Within SevenNet-l3i5 (machine-learned potential), the TaTiC₂ (101̄0) surface (P3̄m1, #164) (t_film = 6.3 Å) is found to have a surface energy σ of 3.50 J/m2. Within HSE06 hybrid DFT, the neutral O interstitial (Oᵢ) in AlSr (Cmcm, #63) (supercell of 32 atoms, under aluminum-rich conditions) (remark: doubtful: it includes the strain energy of another functional's geometry) is found to have an energy of formation of -4.97 eV.